Simulation summary

wurtzite GaN [P63mc], Fe on Ga's site next to O on N's site, in its lowest form at each charge | HSE (remark: not checked against measurements) | P_min (q = 0), lowest principal value of the elastic dipole tensor P_ij (P > 0 for expansion): 2.3 eV | P_2 (q = 0), elastic dipole tensor eigenvalue with P_1 ≤ P_2 ≤ P_3 (positive for expansion): 3.9 eV | highest principal component of the elastic dipole tensor, P_max (charge state 0, positive for expansion of the host): 4.1 eV
HfZrO4 [#7], complex formed by hafnium-site tungsten and oxygen-site nitrogen, ordered alloy, lowest-energy configuration for each charge state | HSE (remark: not checked against measurements) | lowest principal value of the force dipole tensor at defect charge q = +1, Fermi level at the top of the valence band (positive when it dilates the crystal): -7.6 eV | median eigenvalue of P_ij for q = +1 and E_F = E_v (positive = lattice expansion): -5.0 eV | P_1 in the +1 charge state for E_F = E_v (elastic dipole principal values ordered P_1 ≥ P_2 ≥ P_3, positive for dilatation of the crystal): 1.0 eV